We ran HSE06 at r2SCAN's lattice on the Naᵢ–C_Si complex in α-quartz SiO₂ (space group No. 154) (charge 0, C1 symmetry, local vibrational mode: the 2nd highest of 2, in a phonon gap) (remark: its lab check passed, but had no case like this; may lie within the host's longitudinal optical band) and found that its vibrational frequency in the harmonic approximation is 902 cm-1.
When the band of the Si-Cl stretch of Cl bonded to Si (the lower in wavenumber of 2 such; 2 modes per cell) at the reacting site after the step SiH2Cl2(g) → SiH2Cl* + Cl* (at the two atoms of one dimer (bare Si and bare C)) on Si(001)-2×1 with adsorbed H on all spectator sites (cell covering 2.4 square nanometres) is calculated with rev-vdW-DF2 (remark: the product may have lower forms; less sure, as it couples to atoms that were held), the intensity-weighted average harmonic wavenumber is 498 cm-1.
We ran RPBE at r2SCAN's lattice on C on Si's site next to a vacancy of Si in beta-Si3N4 (space group P63/m) (charge -4, C1 symmetry, local vibrational mode: the 2nd highest of 2 found about its light atoms, in a phonon gap) (remark: its lab check passed, but had no case like this; the structure may be metastable in r2SCAN; further local modes may be missing; may lie within the host's longitudinal optical band) and found that its vibrational frequency in the harmonic approximation is 761 cm-1.